DFT results

SCAN0 gives Ni2AsPO8 (space group #44) a magnetic moment of 0.17 μB/atom.
DFT-PBEsol predicts that Lu12AsPS8 (space group Amm2) has a density of states within about 0.4 eV of the Fermi level of 0.505 states/eV per atom.
DFT (LDA) gives a (110) thin film of Sc2NiAl (approx. thickness 9 Å, Mg instead of the outermost Al) a work function of 3.44 eV.
hybrid DFT (HSE06) gives a (110) slab of CaIn2SnBi2 (space group #26) (8.5-Å-thick slab) (remark: doubtful: it includes the strain energy of another functional's geometry) a surface energy of 0.32 J/m2.
DFT (LDA) predicts that lead incorporated on the silicon sublattice in dizirconium silicide (Zr2Si) (space group #140) (on 1 of 8 sublattice sites) (remark: doubtful: it includes the strain energy of another functional's geometry) has a substitution energy of 2.04 eV.
LDA+U predicts that SrCuO4 (space group #2) (remark: doubtful) has a hole mass (harmonic mean over directions) of 2.638 m_e.
DFT-PBEsol gives a (110) slab of Ni3AgAl4 (space group #123) (10.2-Å-thick slab) a density of states within about 0.2 eV of the Fermi level of 0.394 states/eV per atom.
HSE12s gives a (11-20) thin film of TiAgIn (approx. thickness 9 Å, Hg instead of the outermost Ag) a work function of 4.51 eV.
DFT-PBEsol gives Nb10CuRh (space group C2/m) (remark: doubtful: the cell and its end members may not have kept one structure) an energy of mixing from Nb5Rh and Nb5Cu in the Cmmm structure of 3.008 meV/atom.
B3LYP gives In7Te10 (space group #155) a computed widest gap near the Fermi level of 1.882 eV and a computed gap between filled and empty levels of 1.882 eV.
DFT-PBEsol predicts that a (100) slab of TiCoGe (space group #62) (6.1-Å-thick slab) has a work function of 3.20 eV.
DFT-PBEsol predicts that neutral antisite phosphorus on the antimony sublattice (site 2 of 2) in In4P2AsSb (space group #8) (supercell size: 32 atoms, reference: pure elements) has a formation energy of -0.33 eV.
DFT (r2SCAN) gives a (001) slab of Na6MgSn2 (space group #12) (9.2-Å-thick slab) a computed smallest direct gap of 0.308 eV.
r²SCAN+D3(BJ)-ATM gives magnesium orthogermanate (Mg2GeO4) (space group #70) a computed smallest direct gap of 4.018 eV. Experimentally, Mg2GeO4 (spinel, Fd-3m) has an optical gap of 5.1 eV (film, spectroscopic ellipsometry).
DFT (r2SCAN) gives neutral antisite copper on the gallium sublattice (4-fold site) in La2Cu4Ga3Sn (space group #115) (30-site supercell) a mean outward shift of the defect site's first shell of neighbours of 0.053 Å and a largest shift of a host atom of 0.094 Å.
HSE03 predicts that a (010) slab of Ga4BNP4 (space group #8) (7.2-Å-thick slab) has a computed band gap of 1.63 eV.
PET-OMat-S+D3(BJ) (machine-learned potential) predicts that phosphorus incorporated on the arsenic sublattice (3-fold site) in diarsenic tritelluride (As2Te3) (space group #2) (on 1 of 20 sublattice sites) has a substitution energy of 0.37 eV.
DFT (LDA) gives Ca2La2Ag8Si7Ge (space group #74) (well-separated dopants) a density of states within about 0.4 eV of the Fermi level of 0.268 states/eV per atom.
DFT (r2SCAN) predicts that a (10-10) slab of LaIrSn (space group #189) (19.3-Å-thick slab) has a work function of 2.80 eV.
hybrid DFT (HSE06) gives a (11-20) film of CsReCl6 (about 14 Å thick (on the ordered crystal's own axes), with F for the outermost Cl) a computed band gap of 0.92 eV.
HSE03 gives a (11-20) thin film of Hf2ZnN (approximately 10 Å thick, indexed in the unit cell of the ordered structure) a computed band gap of 0.00 eV.
optB86b-vdW predicts that a neutral hydrogen interstitial in Hf3Rh2Al3 (space group #189) (24-site supercell) has a density of states within about 0.4 eV of the Fermi level of 0.451 states/eV per atom.
rev-vdW-DF2 predicts that ordered Sb2Se1.5Te1.5 (space group #8) has a lattice constant a of 7.262 Å, a lattice constant b of 4.188 Å, a lattice constant c of 19.70 Å, a density of 6.183 g/cm³, a mean distance to the nearest neighbour of 2.939 Å and a mean distance from Se to its 3 nearest neighbours of 2.849 Å.
hybrid DFT (HSE06) predicts that a (010) slab of Li2CaBr4 (space group #12) (8.5-Å-thick slab) has a computed band gap of 5.38 eV.
DFT-PBEsol gives a (100) slab of CaAuAl (space group #129) (15.0-Å-thick slab) (remark: doubtful) a density of states within about 0.2 eV of the Fermi level of 0.596 states/eV per atom.
DFT (r2SCAN) predicts that a neutral missing gallium atom in FeCoGa2 (space group #123) (32-site supercell) (remark: doubtful) has a net spin moment of the cell of 24.49 μB.
DFT-PBEsol predicts that a neutral missing tellurium atom (next to 1 Cu and 2 Pt) in PtCuTe4 (space group #10) (supercell size: 48 atoms, reference: pure elements) has a formation energy of 1.47 eV.
N12 gives a (100) thin film of Ag4Al3 (thickness ≈ 11 Å, indexed as {211} in the underlying cubic cell, Li substituted for the outermost Ag) a density of states within about 0.2 eV of the Fermi level of 0.301 states/eV per atom.
HSE12 gives indium incorporated on the gallium sublattice (8-fold site) in Y3Ir2Ga9 (space group #12) (on 1 of 18 sublattice sites) a density of states within about 0.4 eV of the Fermi level of 0.211 states/eV per atom.
DFT (r2SCAN) gives sulfur incorporated on the nitrogen sublattice in Zr5Al3N (space group #193) (on 1 of 4 sublattice sites) a substitution energy of 0.33 eV.
DFT (r2SCAN) predicts that a neutral missing aluminum atom (next to 1 As and 3 Sb) in Al4P2AsSb (space group #156) (72-site supercell) has a computed gap between filled and empty levels of 0.000 eV.
hybrid DFT (HSE06) gives Co4P4TeSe3 (space group #7) a shear modulus (Hill average) of 111.3 GPa, a Young's modulus (Hill average) of 260.2 GPa, an energy of mixing from CoPSe and CoPTe in the Pbca structure of 21.00 meV/atom, a Poisson's ratio (Hill average) of 0.169, a longitudinal speed of sound in a polycrystal of 6.493 km/s and a transverse speed of sound in a polycrystal of 4.100 km/s.